{"compound": "TiMnZnPb", "space_group": "Pmm2", "method": "DFT-PBEsol", "net magnetization [μ_B/atom]": 0.70}
{"compound": "Fe2As", "space_group": "P4/nmm", "system": "(001) surface, 5.8 Å film", "method": "DFT-r2SCAN", "net magnetization [μ_B/atom]": 1.75}